Relaxed structures from a DFT study of an O vacancy near the interface of HfO2 on Ge(001)

They can include metastable forms and reference structures, such as a clean host or a free molecule. Learned potentials proposed many of the starting structures, and made any amorphous part.

A periodic cell (Ge88H4Hf37O85), relaxed in r2SCAN:
214
Lattice="11.3521 0 0 0 11.3521 0 -0.0988 -0.4446 27.7928" pbc="T T T"
Ge 0.309 2.472 0.109
Ge 11.044 8.864 0.416
Ge 3.304 4.946 0.517
Ge 5.786 8.019 0.54
Ge 2.628 0.027 0.638
Ge 8.046 5.571 0.623
Ge 8.787 0.094 0.67
Ge 5.147 3.227 0.657
Ge 9.796 7.086 1.663
Ge 7.082 9.871 1.682
Ge 1.383 4.031 1.781
Ge 4.194 1.387 1.919
Ge 4.114 6.883 1.89
Ge 10.183 1.578 1.988
Ge 1.257 9.921 1.998
Ge 6.886 4.11 2.121
Ge 11.32 5.63 3.078
Ge 8.472 8.488 3.231
Ge 5.671 11.267 3.194
Ge 2.741 8.42 3.258
Ge 2.766 2.754 3.374
Ge 8.517 2.773 3.352
Ge 11.311 -0.008 3.473
Ge 5.576 5.655 3.465
Ge 7.082 1.304 4.693
Ge 9.929 4.288 4.678
Ge 1.337 6.991 4.653
Ge 7.069 7.109 4.742
Ge 4.229 9.876 4.652
Ge 4.178 4.171 4.799
Ge 9.862 9.87 4.752
Ge 1.414 1.382 4.851
Ge 5.683 2.762 6.121
Ge 2.766 5.629 6.138
Ge 8.516 5.69 6.134
Ge 11.328 8.442 6.103
Ge 5.646 8.513 6.147
Ge 2.869 -0.059 6.169
Ge 8.471 -0.058 6.165
Ge 11.326 2.855 6.165
Ge 7.098 4.218 7.526
Ge 4.205 7.066 7.532
Ge 1.413 9.856 7.534
Ge 4.296 1.375 7.587
Ge 9.902 1.393 7.553
Ge 1.404 4.248 7.609
Ge 9.94 7.079 7.585
Ge 7.078 9.906 7.602
Ge 0.004 -0.047 8.934
Ge 5.655 5.651 8.924
Ge 5.696 -0.028 9.027
Ge 2.873 2.825 8.98
Ge 8.528 2.842 8.981
Ge 0.005 5.678 9.014
Ge 2.814 8.467 8.993
Ge 8.553 8.525 9.005
Ge 1.438 1.368 10.324
Ge 7.098 7.074 10.319
Ge 7.139 1.411 10.407
Ge 9.981 4.239 10.415
Ge 4.267 4.279 10.426
Ge 4.25 9.886 10.391
Ge 1.391 7.098 10.474
Ge 9.997 9.931 10.473
Ge 8.544 5.723 11.742
Ge 2.82 -0.032 11.767
Ge 0.095 2.784 11.778
Ge 5.719 2.837 11.796
Ge 5.703 8.465 11.76
Ge 8.621 0.073 11.857
Ge 2.797 5.666 11.874
Ge 0.047 8.53 11.991
Ge 4.215 1.439 13.13
Ge 7.29 4.166 13.146
Ge 7.117 9.99 13.115
Ge 4.252 7.096 13.227
Ge 10.08 1.455 13.33
Ge 1.387 4.228 13.305
Ge 9.921 7.049 13.334
Ge 1.525 9.992 13.399
Ge 5.903 5.706 14.333
Ge 5.604 -0.021 14.445
Ge 10.847 5.147 14.529
Ge 9.146 3.341 14.581
Ge 8.239 8.397 14.579
Ge 3.355 8.91 14.644
Ge 2.707 2.623 14.662
Ge 0.298 0.262 14.82
O 6.825 7.247 14.792
O 4.51 10.171 15.259
O 1.536 1.456 15.486
H 6.368 0.701 15.566
H 11.288 5.45 15.947
O 5.867 5.206 16.05
O 3.626 2.819 16.139
O 10.862 -0.23 16.301
O 8.74 2.959 16.28
O 3.082 5.673 16.334
O 3.03 8.441 16.259
O 8.164 8.757 16.332
O 8.5 5.842 16.711
O 0.477 8.306 16.779
Hf 6.666 7.076 16.931
O 5.288 8.302 17.324
Hf 2.015 7.069 17.379
O 2.212 10.738 17.366
O 8.127 0.43 17.468
Hf 7.504 4.095 17.455
Hf 4.017 4.433 17.536
O 4.455 0.55 17.604
O 5.785 3.028 17.569
Hf 2.541 1.374 17.684
Hf 0.395 9.962 17.812
O 0.296 5.93 17.86
Hf 4.087 9.796 17.866
O 2.181 3.375 18.034
Hf 6.348 1.154 18.184
Hf 8.246 9.81 18.179
Hf 9.794 1.516 18.346
Hf 9.723 6.54 18.273
O 5.811 5.678 18.416
O 0.547 1.156 18.519
O 7.765 7.623 18.618
O 6.318 10.341 18.569
O 10.455 3.55 18.765
O 2.511 8.479 18.776
O 10.141 8.463 18.804
O 9.974 10.833 18.774
O 8.03 2.591 18.865
O 2.828 5.666 18.867
O 8.252 5.125 19.031
Hf 0.896 4.422 19.145
O 2.822 1.124 19.768
O 4.224 3.657 19.928
O 4.172 10.061 19.905
O 0.776 10.162 19.915
Hf 6.783 6.406 20.036
O 5.957 1.031 20.109
O 10.241 5.956 20.132
O 8.18 9.931 20.251
O 10.005 1.615 20.445
Hf 9.176 3.944 20.488
Hf 0.956 0.942 20.617
O 1.132 2.955 20.623
O 6.024 8.165 20.614
Hf 10.143 9.469 20.629
Hf 3.423 5.369 20.84
Hf 2.567 9.152 20.779
Hf 6.21 10.287 20.81
Hf 4.375 1.972 20.974
O 1.296 5.432 20.954
O 3.347 7.321 21.226
O 7.858 5.323 21.396
O 5.362 5.741 21.511
O 9.313 8.055 21.863
O 0.546 8.378 21.907
O 8.137 2.924 22.029
O 10.481 4.355 22.011
Hf 10.853 6.47 22.038
O 1.788 10.892 22.075
O 10.489 10.851 22.105
O 7.653 0.1 22.281
O 5.112 0.211 22.348
Hf 9.219 1.234 22.31
O 2.94 1.837 22.44
Hf 5.05 7.736 22.449
O 3.861 9.369 22.392
O 5.321 3.01 22.548
Hf 1.052 3.84 22.458
O 3.035 4.46 22.608
O 0.036 1.936 22.847
Hf 6.745 4.406 22.82
O 6.61 9.155 22.803
Hf 3.4 -0.077 23.434
Hf 0.483 9.833 23.412
O 0.8 5.735 23.509
O 6.742 6.617 23.468
O 9.583 6.36 23.651
Hf 8.316 8.071 23.7
Hf 6.464 -0.298 23.947
Hf 3.829 3.142 24.016
O 4.494 7.374 24.387
O 10.216 9.023 24.409
O 2.201 9.826 24.426
O 9.308 1.078 24.458
O 1.594 3.39 24.542
O 7.775 4.154 24.544
O 5.189 4.609 24.688
O 3.61 1.387 24.837
Hf 0.126 1.989 24.82
O 4.795 10.289 24.751
O 6.695 1.486 24.87
O 7.882 9.865 24.893
O 0.098 -0.063 24.965
O 10.094 3.342 25.161
Hf 9.364 5.357 25.35
Hf 1.448 5.657 25.42
Hf 5.959 6.335 25.368
Hf 8.197 2.422 25.644
O 8.013 6.92 25.588
Hf 3.538 8.827 25.624
Hf 9.608 10.609 25.564
O 2.094 7.428 25.79
O 11.074 5.715 26.296
O 2.848 4.731 26.603
O 5.157 7.843 26.673
O 8.524 0.615 26.925
H 0.276 8.063 26.898
O 8.439 4.14 27.022
H 5.605 2.402 27.063
O 3.292 9.836 27.322
O 9.834 9.805 27.534
O 1.441 0.719 27.602
O 6.563 6.068 27.669

A periodic cell (Ge88H4Hf37O85), relaxed in HSE06:
214
Lattice="11.3521 0 0 0 11.3521 0 -0.0988 -0.4446 27.7928" pbc="T T T"
Ge 0.306 2.468 0.133
Ge 11.038 8.857 0.434
Ge 3.288 4.958 0.547
Ge 5.781 8.025 0.543
Ge 2.625 0.025 0.638
Ge 8.039 5.579 0.626
Ge 8.792 0.077 0.674
Ge 5.125 3.236 0.674
Ge 9.788 7.082 1.677
Ge 7.079 9.87 1.691
Ge 1.376 4.029 1.801
Ge 4.184 1.383 1.927
Ge 4.119 6.888 1.906
Ge 10.178 1.566 2
Ge 1.256 9.922 2.007
Ge 6.881 4.113 2.124
Ge 11.312 5.628 3.087
Ge 8.466 8.485 3.239
Ge 5.669 11.269 3.198
Ge 2.739 8.421 3.265
Ge 2.761 2.75 3.385
Ge 8.513 2.772 3.353
Ge 11.313 -0.01 3.485
Ge 5.578 5.657 3.474
Ge 7.08 1.304 4.694
Ge 9.924 4.286 4.681
Ge 1.334 6.989 4.656
Ge 4.228 9.876 4.654
Ge 4.178 4.17 4.801
Ge 7.068 7.109 4.751
Ge 9.86 9.866 4.755
Ge 1.412 1.38 4.864
Ge 5.683 2.76 6.122
Ge 2.765 5.629 6.137
Ge 8.516 5.688 6.138
Ge 11.328 8.44 6.104
Ge 5.643 8.515 6.149
Ge 2.871 -0.061 6.174
Ge 8.471 -0.057 6.164
Ge 11.322 2.856 6.167
Ge 7.097 4.216 7.525
Ge 4.203 7.067 7.529
Ge 1.413 9.852 7.533
Ge 4.297 1.374 7.588
Ge 9.901 1.394 7.553
Ge 1.403 4.247 7.607
Ge 9.94 7.078 7.587
Ge 7.077 9.908 7.599
Ge 0.004 -0.048 8.928
Ge 5.653 5.651 8.917
Ge 5.698 -0.028 9.026
Ge 2.872 2.824 8.976
Ge 8.528 2.842 8.98
Ge 0.009 5.678 9.012
Ge 2.814 8.465 8.994
Ge 8.553 8.529 8.999
Ge 1.439 1.365 10.319
Ge 7.096 7.075 10.306
Ge 7.14 1.41 10.404
Ge 9.984 4.239 10.409
Ge 4.264 4.28 10.418
Ge 4.253 9.886 10.387
Ge 1.394 7.095 10.473
Ge 9.998 9.931 10.465
Ge 8.55 5.732 11.725
Ge 2.824 -0.032 11.759
Ge 0.095 2.782 11.771
Ge 5.717 2.84 11.783
Ge 5.705 8.461 11.753
Ge 8.625 0.073 11.85
Ge 2.8 5.662 11.874
Ge 0.048 8.531 11.978
Ge 4.22 1.442 13.12
Ge 7.291 4.175 13.115
Ge 7.122 9.985 13.101
Ge 4.257 7.093 13.223
Ge 10.08 1.457 13.322
Ge 1.388 4.22 13.3
Ge 9.922 7.055 13.32
Ge 1.525 9.985 13.38
Ge 5.922 5.715 14.323
Ge 5.6 -0.035 14.424
Ge 10.841 5.144 14.51
Ge 9.129 3.348 14.555
Ge 8.245 8.402 14.574
Ge 3.345 8.899 14.638
Ge 2.702 2.61 14.656
Ge 0.302 0.252 14.8
O 6.84 7.25 14.78
O 4.491 10.167 15.212
H 6.373 0.674 15.546
O 1.539 1.438 15.462
H 11.278 5.449 15.93
O 5.888 5.213 16.032
O 3.601 2.813 16.14
O 8.691 2.987 16.239
O 3.026 8.434 16.252
O 8.177 8.762 16.32
O 10.878 11.087 16.268
O 3.089 5.667 16.352
O 8.501 5.857 16.716
O 0.484 8.293 16.811
Hf 6.675 7.083 16.919
O 5.31 8.328 17.297
Hf 7.491 4.11 17.448
Hf 2.023 7.064 17.389
O 2.216 10.731 17.38
O 8.129 0.436 17.482
Hf 4.006 4.418 17.547
O 4.457 0.545 17.599
O 5.776 3.032 17.567
Hf 2.542 1.366 17.677
Hf 0.39 9.967 17.805
O 0.301 5.916 17.865
Hf 4.092 9.791 17.875
O 2.185 3.363 18.046
Hf 6.346 1.158 18.184
Hf 8.246 9.81 18.181
Hf 9.729 6.544 18.272
Hf 9.783 1.518 18.376
O 5.824 5.684 18.399
O 0.544 1.148 18.513
O 7.763 7.628 18.611
O 6.324 10.353 18.578
O 10.453 3.545 18.771
O 2.554 8.465 18.783
O 10.127 8.471 18.801
O 9.977 10.832 18.77
O 8.024 2.602 18.854
O 2.823 5.653 18.877
O 8.258 5.134 19.027
Hf 0.897 4.413 19.151
O 2.823 1.125 19.762
O 4.223 3.661 19.933
O 0.781 10.149 19.906
O 4.181 10.062 19.91
Hf 6.784 6.41 20.028
O 5.957 1.035 20.107
O 10.242 5.965 20.133
O 8.184 9.936 20.248
O 9.996 1.615 20.449
Hf 9.174 3.955 20.487
Hf 0.965 0.931 20.598
O 1.122 2.943 20.633
O 6.031 8.167 20.621
Hf 10.144 9.47 20.628
Hf 3.42 5.367 20.849
Hf 2.577 9.147 20.779
Hf 6.212 10.292 20.809
Hf 4.379 1.974 20.974
O 1.295 5.42 20.958
O 3.344 7.317 21.247
O 7.848 5.323 21.386
O 5.363 5.749 21.501
O 9.323 8.06 21.867
O 0.545 8.385 21.909
O 8.145 2.93 22.024
O 10.478 4.365 22.006
Hf 10.854 6.471 22.043
O 1.796 10.892 22.065
O 10.504 10.866 22.09
O 7.669 0.101 22.3
O 5.127 0.212 22.347
Hf 9.229 1.244 22.321
O 2.956 1.83 22.439
Hf 5.057 7.738 22.449
O 3.87 9.373 22.384
O 5.325 3.017 22.541
Hf 1.043 3.839 22.465
O 3.029 4.447 22.606
Hf 6.749 4.412 22.821
O 6.617 9.155 22.808
O 0.018 1.953 22.873
Hf 3.411 -0.082 23.428
Hf 0.485 9.846 23.406
O 0.793 5.725 23.513
O 6.738 6.614 23.466
O 9.582 6.368 23.654
Hf 8.322 8.073 23.701
Hf 6.471 -0.301 23.951
Hf 3.835 3.135 24.005
O 4.502 7.386 24.39
O 10.216 9.039 24.399
O 2.203 9.838 24.418
O 9.312 1.083 24.475
O 1.598 3.387 24.548
O 7.784 4.139 24.538
O 5.191 4.613 24.684
O 4.795 10.288 24.746
O 3.625 1.386 24.827
Hf 0.125 1.993 24.842
O 6.705 1.473 24.891
O 7.887 9.863 24.898
O 0.095 -0.059 24.968
O 10.095 3.341 25.193
Hf 9.358 5.354 25.348
Hf 1.441 5.667 25.429
Hf 5.954 6.342 25.367
O 8.003 6.915 25.578
Hf 3.535 8.834 25.621
Hf 9.608 10.61 25.57
Hf 8.197 2.421 25.655
O 2.087 7.44 25.769
O 11.062 5.731 26.29
O 2.817 4.764 26.645
O 5.146 7.84 26.682
O 8.53 0.6 26.939
H 0.279 8.036 26.927
O 8.424 4.156 27.022
H 5.567 2.407 27.074
O 3.284 9.841 27.318
O 9.832 9.789 27.542
O 1.438 0.722 27.627
O 6.569 6.088 27.682

A periodic cell (Ge88H4Hf37O85, charge -1, net moment 1 μB), relaxed in HSE06:
214
Lattice="11.3521 0 0 0 11.3521 0 -0.0988 -0.4446 27.7928" pbc="T T T"
Ge 11.159 3.133 0.186
Ge 2.723 0.146 0.411
Ge 11.013 8.907 0.432
Ge 8.18 5.557 0.547
Ge 5.871 8 0.492
Ge 8.744 0.16 0.69
Ge 5.101 3.327 0.73
Ge 3.25 5.057 0.752
Ge 9.819 7.094 1.685
Ge 7.077 9.889 1.693
Ge 4.171 1.419 1.911
Ge 1.32 4.063 1.894
Ge 1.311 10.055 1.853
Ge 10.166 1.677 1.963
Ge 4.196 6.971 1.962
Ge 6.941 4.173 2.087
Ge 11.311 5.681 3.155
Ge 2.74 8.527 3.213
Ge 8.462 8.495 3.23
Ge 5.641 11.286 3.191
Ge 11.325 0.039 3.394
Ge 2.736 2.737 3.4
Ge 8.495 2.795 3.365
Ge 5.631 5.683 3.481
Ge 1.341 7.075 4.647
Ge 7.052 1.326 4.69
Ge 9.893 4.313 4.7
Ge 4.205 9.911 4.666
Ge 9.877 9.901 4.702
Ge 4.178 4.187 4.771
Ge 7.08 7.132 4.776
Ge 1.382 1.373 4.869
Ge 8.457 -0.055 6.133
Ge 5.644 2.759 6.124
Ge 2.754 5.654 6.103
Ge 5.613 8.517 6.147
Ge 11.301 8.47 6.106
Ge 2.831 -0.062 6.193
Ge 11.285 2.856 6.163
Ge 8.489 5.692 6.17
Ge 7.058 4.205 7.533
Ge 4.178 7.054 7.533
Ge 4.258 1.37 7.597
Ge 9.864 1.387 7.553
Ge 1.384 4.252 7.577
Ge 9.918 7.08 7.598
Ge 1.37 9.852 7.553
Ge 7.059 9.905 7.578
Ge 11.297 -0.065 8.943
Ge 5.602 5.613 8.931
Ge 5.665 -0.053 9.017
Ge 2.817 2.81 8.974
Ge 8.475 2.818 8.986
Ge -0.028 5.643 9.009
Ge 2.761 8.432 8.99
Ge 8.498 8.511 9.003
Ge 1.378 1.349 10.324
Ge 7.041 7.039 10.31
Ge 7.088 1.381 10.413
Ge 4.209 4.232 10.435
Ge 9.943 4.194 10.417
Ge 4.204 9.851 10.366
Ge 1.344 7.053 10.474
Ge 9.926 9.911 10.476
Ge 2.774 -0.067 11.738
Ge 8.505 5.692 11.722
Ge 5.604 8.395 11.748
Ge 0.007 2.701 11.813
Ge 5.649 2.775 11.811
Ge 8.553 0.047 11.879
Ge 2.718 5.587 11.879
Ge -0.024 8.485 11.959
Ge 7.26 4.108 13.099
Ge 7.031 9.915 13.062
Ge 4.135 1.373 13.162
Ge 4.182 6.982 13.232
Ge 1.304 4.148 13.312
Ge 9.871 7.013 13.328
Ge 1.464 9.934 13.33
Ge 10.025 1.356 13.419
Ge 5.886 5.638 14.302
Ge 5.474 -0.188 14.426
Ge 10.778 5.104 14.527
Ge 8.169 8.36 14.532
Ge 9.076 3.304 14.581
Ge 3.162 8.727 14.629
Ge 2.596 2.536 14.69
O 6.765 7.205 14.703
Ge 0.246 0.071 14.901
O 4.365 9.984 15.223
H 6.296 0.475 15.55
O 1.458 1.327 15.518
O 5.851 5.181 16.008
H 11.224 5.369 15.952
O 3.502 2.812 16.139
O 2.585 8.418 16.23
O 7.993 8.786 16.244
O 8.63 3.018 16.265
O 10.896 10.735 16.322
O 2.992 5.59 16.388
O 8.46 5.907 16.703
Hf 6.58 7.083 16.855
O 0.018 7.865 17.033
O 4.955 8.031 17.191
O 4.305 0.498 17.324
Hf 1.825 6.867 17.445
O 8.083 0.476 17.517
O 5.765 2.989 17.519
Hf 7.476 4.151 17.5
O 2.071 10.614 17.536
Hf 3.959 4.356 17.576
Hf 4.01 9.768 17.565
Hf 2.403 1.277 17.703
Hf 6.188 1.05 17.933
O 0.255 5.604 17.945
Hf 0.244 9.67 18.045
O 2.184 3.294 18.133
Hf 9.827 6.666 18.213
Hf 8.172 9.783 18.152
O 6.101 10.245 18.173
O 5.849 5.58 18.364
O 7.587 7.68 18.528
O 0.485 1.171 18.576
Hf 9.726 1.515 18.568
O 9.849 8.573 18.822
O 2.789 5.642 18.923
O 1.866 8.296 18.905
O 9.858 10.851 18.855
O 8.044 2.707 19
O 10.46 3.44 19.008
O 8.332 5.23 18.995
Hf 0.901 4.243 19.327
O 3.953 9.844 19.58
O 2.876 1.09 19.732
O 5.752 0.926 19.832
O 4.23 3.74 19.858
Hf 6.779 6.408 19.936
O 7.75 10.13 20.117
O 0.592 10.176 20.067
O 10.253 6.079 20.223
Hf 9.079 4.005 20.511
O 5.957 8.124 20.516
O 10.079 1.333 20.62
Hf 5.755 10.2 20.574
Hf 1.005 0.815 20.653
Hf 2.419 9.065 20.767
Hf 4.436 2.051 20.856
O 1.253 2.831 20.853
Hf 3.401 5.401 20.882
Hf 9.571 10.368 20.978
O 1.261 5.401 21.052
O 7.841 5.407 21.348
O 3.345 7.324 21.358
O 5.37 5.763 21.482
O 9.561 8.556 21.926
O 10.476 3.852 21.971
Hf 11.032 6.698 21.979
O 4.183 9.51 22.035
O 2.031 10.806 21.986
O 8.102 3.003 22.116
O 5.468 0.279 22.194
O 0.909 8.309 22.189
O 8.384 0.101 22.315
O 10.922 -0.139 22.373
O 3.253 1.716 22.441
O 5.368 3.118 22.414
Hf 5.187 7.738 22.417
O 3.055 4.348 22.567
Hf 1.043 3.802 22.685
O 6.771 9.198 22.712
Hf 9.73 1.812 22.786
Hf 6.765 4.482 22.774
Hf 3.688 -0.163 23.261
O 9.589 6.416 23.392
O 6.802 6.682 23.386
O 0.386 2.021 23.484
Hf 0.599 9.887 23.493
O 0.675 5.641 23.557
Hf 6.859 -0.186 23.727
Hf 8.411 8.179 23.653
Hf 3.95 3.15 23.938
O 4.627 7.455 24.335
O 2.424 9.945 24.363
O 10.327 9.085 24.467
O 9.044 0.932 24.564
O 9.616 3.318 24.57
O 5.027 10.378 24.584
O 6.545 1.66 24.693
O 7.444 4.479 24.706
O 4.994 4.701 24.664
O 3.232 1.335 24.839
O 1.964 3.612 24.759
O 7.95 9.836 24.895
Hf 9.419 5.331 25.099
O 0.197 -0.071 25.154
Hf 6.12 6.3 25.305
Hf 1.361 1.622 25.377
Hf 1.515 5.715 25.466
O 8.153 6.949 25.47
Hf 8.091 2.472 25.593
O 2.188 7.537 25.623
Hf 3.71 8.871 25.55
Hf 9.656 10.656 25.61
O 11.059 5.651 26.187
O 5.263 7.803 26.627
O 8.563 4.149 26.937
O 2.689 5.037 26.937
H 0.154 8.054 26.883
O 8.423 0.642 26.961
H 5.484 2.532 27.094
O 1.81 0.912 27.226
O 3.492 9.86 27.28
O 6.699 6.088 27.629
O 9.799 9.85 27.599

A periodic cell (Ge88H4Hf37O85, charge +1, net moment 1 μB), relaxed in HSE06:
214
Lattice="11.3521 0 0 0 11.3521 0 -0.0988 -0.4446 27.7928" pbc="T T T"
Ge 0.308 2.465 0.121
Ge 11.039 8.857 0.42
Ge 3.291 4.954 0.537
Ge 5.783 8.025 0.539
Ge 2.628 0.022 0.632
Ge 8.04 5.577 0.622
Ge 8.793 0.079 0.67
Ge 5.128 3.233 0.664
Ge 9.789 7.082 1.665
Ge 7.08 9.871 1.683
Ge 1.375 4.028 1.791
Ge 4.184 1.384 1.92
Ge 4.118 6.886 1.897
Ge 10.18 1.568 1.995
Ge 1.254 9.92 1.997
Ge 6.88 4.112 2.118
Ge 11.312 5.63 3.075
Ge 8.467 8.485 3.229
Ge 5.67 11.27 3.19
Ge 8.511 2.771 3.345
Ge 2.738 8.421 3.254
Ge 2.762 2.751 3.376
Ge 11.312 -0.012 3.477
Ge 5.575 5.656 3.465
Ge 1.332 6.99 4.642
Ge 4.227 9.875 4.64
Ge 7.079 1.305 4.683
Ge 9.924 4.287 4.666
Ge 7.067 7.109 4.736
Ge 9.858 9.867 4.743
Ge 1.412 1.379 4.849
Ge 4.176 4.172 4.791
Ge 5.681 2.762 6.115
Ge 2.761 5.633 6.131
Ge 8.515 5.688 6.13
Ge 11.326 8.441 6.097
Ge 5.642 8.515 6.141
Ge 2.872 -0.063 6.166
Ge 8.47 -0.055 6.158
Ge 11.319 2.858 6.157
Ge 9.901 1.396 7.538
Ge 7.097 4.218 7.511
Ge 4.201 7.069 7.515
Ge 1.412 9.853 7.519
Ge 4.295 1.376 7.574
Ge 1.399 4.248 7.592
Ge 9.937 7.079 7.572
Ge 7.076 9.908 7.584
Ge 0.003 -0.047 8.927
Ge 5.652 5.654 8.916
Ge 5.699 -0.023 9.021
Ge 2.868 2.826 8.972
Ge 8.528 2.845 8.979
Ge 0.005 5.681 9.012
Ge 2.814 8.468 8.995
Ge 8.549 8.53 8.996
Ge 1.435 1.369 10.308
Ge 7.097 7.074 10.296
Ge 7.143 1.411 10.392
Ge 9.983 4.24 10.4
Ge 4.261 4.282 10.405
Ge 4.257 9.891 10.373
Ge 1.393 7.095 10.463
Ge 9.997 9.929 10.454
Ge 8.547 5.737 11.738
Ge 2.824 -0.026 11.768
Ge 0.096 2.785 11.783
Ge 5.714 2.843 11.779
Ge 5.706 8.468 11.761
Ge 8.625 0.072 11.851
Ge 2.8 5.662 11.878
Ge 0.045 8.53 11.98
Ge 4.222 1.451 13.115
Ge 7.286 4.173 13.106
Ge 7.124 9.989 13.1
Ge 4.255 7.098 13.213
Ge 10.071 1.459 13.316
Ge 1.389 4.226 13.303
Ge 9.925 7.058 13.325
Ge 1.517 9.987 13.367
Ge 5.921 5.719 14.334
Ge 5.604 -0.023 14.426
Ge 10.844 5.151 14.526
Ge 9.122 3.356 14.562
Ge 8.243 8.404 14.585
Ge 3.343 8.905 14.644
Ge 2.704 2.614 14.671
Ge 0.301 0.257 14.81
O 6.846 7.245 14.778
O 4.488 10.176 15.187
O 1.536 1.441 15.451
H 6.371 0.678 15.554
H 11.284 5.453 15.948
O 5.886 5.212 16.031
O 3.608 2.811 16.142
O 8.674 2.987 16.231
O 3.032 8.43 16.249
O 8.182 8.763 16.323
O 10.881 11.084 16.269
O 3.09 5.666 16.353
O 8.501 5.855 16.716
O 0.492 8.297 16.809
Hf 6.674 7.083 16.931
O 5.319 8.347 17.281
Hf 2.024 7.063 17.393
O 2.223 10.731 17.378
O 8.13 0.436 17.49
Hf 7.487 4.11 17.461
O 4.46 0.543 17.611
O 5.774 3.035 17.577
Hf 4.002 4.416 17.557
Hf 2.542 1.361 17.714
Hf 0.399 9.964 17.817
O 0.299 5.913 17.856
Hf 4.099 9.796 17.898
O 2.18 3.364 18.042
Hf 6.349 1.16 18.2
Hf 8.247 9.81 18.192
Hf 9.73 6.542 18.277
Hf 9.788 1.514 18.391
O 5.827 5.69 18.399
O 0.546 1.141 18.522
O 7.764 7.63 18.613
O 6.325 10.354 18.591
O 10.451 3.541 18.771
O 2.552 8.47 18.784
O 10.134 8.466 18.806
O 9.982 10.826 18.771
O 8.024 2.603 18.856
O 2.82 5.654 18.878
O 8.258 5.136 19.034
Hf 0.893 4.414 19.156
O 2.82 1.12 19.777
O 4.218 3.657 19.931
O 0.784 10.149 19.915
O 4.182 10.06 19.924
Hf 6.786 6.411 20.039
O 5.959 1.037 20.12
O 10.253 5.956 20.131
O 8.191 9.935 20.254
O 9.997 1.611 20.454
Hf 9.176 3.956 20.494
Hf 0.954 0.93 20.625
O 1.122 2.942 20.632
O 6.034 8.167 20.626
Hf 10.15 9.464 20.634
Hf 2.575 9.145 20.79
Hf 6.22 10.294 20.824
Hf 3.422 5.365 20.852
Hf 4.379 1.974 20.986
O 1.298 5.418 20.961
O 3.348 7.316 21.244
O 7.854 5.325 21.394
O 5.366 5.745 21.502
O 9.323 8.055 21.869
O 0.546 8.384 21.912
O 8.144 2.927 22.025
O 10.48 4.363 22.012
Hf 10.855 6.469 22.046
O 1.794 10.891 22.076
O 10.506 10.865 22.091
O 7.661 0.096 22.3
Hf 9.22 1.238 22.324
O 5.121 0.209 22.356
O 2.951 1.831 22.446
O 3.861 9.367 22.398
O 5.323 3.016 22.547
Hf 1.048 3.84 22.465
Hf 5.054 7.738 22.453
O 3.032 4.448 22.609
Hf 6.748 4.41 22.824
O 6.612 9.155 22.813
O 0.025 1.946 22.862
Hf 3.408 -0.081 23.439
Hf 0.485 9.842 23.414
O 0.796 5.727 23.515
O 6.737 6.614 23.468
O 9.584 6.369 23.658
Hf 8.321 8.071 23.704
Hf 6.466 -0.304 23.959
Hf 3.833 3.135 24.013
O 4.498 7.381 24.393
O 10.214 9.036 24.403
O 2.199 9.838 24.43
O 9.309 1.081 24.471
O 1.596 3.387 24.547
O 7.784 4.139 24.54
O 5.194 4.61 24.687
O 3.621 1.387 24.836
Hf 0.124 1.991 24.831
O 4.792 10.287 24.755
O 6.703 1.472 24.895
O 7.885 9.86 24.901
O 0.093 -0.059 24.97
O 10.096 3.338 25.191
Hf 9.361 5.352 25.348
Hf 1.44 5.665 25.429
Hf 5.955 6.339 25.366
O 8.005 6.911 25.582
Hf 3.534 8.828 25.622
Hf 9.606 10.609 25.567
Hf 8.197 2.422 25.652
O 2.085 7.437 25.78
O 11.064 5.726 26.296
O 2.823 4.757 26.637
O 5.149 7.839 26.681
O 8.532 0.601 26.939
H 0.282 8.041 26.913
O 8.427 4.152 27.025
H 5.571 2.399 27.068
O 3.293 9.832 27.328
O 9.831 9.79 27.543
O 1.442 0.723 27.626
O 6.569 6.087 27.688
